Simulation summary

SiO2 on (110) silicon, Si atom (bonded to 1 O at 1.87 Å and 3 Si at 2.34 to 2.38 Å; 2.5 Å from the defect's centre; 0.8 Å into the Si from the interface) at interstitial H (charge +1; 1.2 Å into the amorphous SiO2 from the interface) in a stack
functional: r2SCAN ΔSCF on HSE06 geometries
remark: atoms' shifts narrowly missed their lab check; one small model of the interface; the frozen core made Si's shifts 12% too large in test molecules
ΔEB(Si 2p) referenced to the mean EB inside the Si without the defect: 1.64 eV